Calculated properties

dolomite-type MgCdC2O6 (R-3) by PBE0@PBE => theoretical widest gap near the Fermi level 6.407 eV, theoretical gap between filled and empty levels 6.407 eV
InGaPAs (C222), under -2.4% of biaxial strain in the (110) plane (on the ordered crystal's own axes) by revPBE => theoretical widest gap near the Fermi level 0.513 eV, theoretical gap between filled and empty levels 0.513 eV
Ge3Si3N8 (Imm2), neutral N vacancy (site 2 of 4), 28-atom cell by PBE => theoretical widest gap near the Fermi level 0.779 eV, theoretical gap between filled and empty levels 0.000 eV
WMoSSe3 (Pmn2_1), neutral Va_Se defect (site 3 of 3), 24-atom cell by HSE06@PBE => theoretical widest gap near the Fermi level 0.767 eV, theoretical gap between filled and empty levels 0.767 eV
K2MoO4 (Fd-3m), neutral O_i defect, 28-atom cell by r2SCAN => theoretical widest gap near the Fermi level 3.518 eV, theoretical gap between filled and empty levels 3.518 eV
Al5PAs3Sb (R3m), Sn_As defect (site 1 of 3), 1 in 12 by PBEsol => theoretical widest gap near the Fermi level 0.342 eV, theoretical gap between filled and empty levels 0.000 eV
HfSnO4 (P-3m1) by PBE0@PBE => theoretical widest gap near the Fermi level 4.410 eV, theoretical gap between filled and empty levels 4.410 eV
AlSi2TaO8 (I-4m2), neutral Va_Si defect (site 2 of 2), 24-atom cell by HSE06@PBE => theoretical widest gap near the Fermi level 2.833 eV, theoretical gap between filled and empty levels 2.424 eV, net spin moment of the cell 2 μB, largest spin moment on one atom 0.646 μB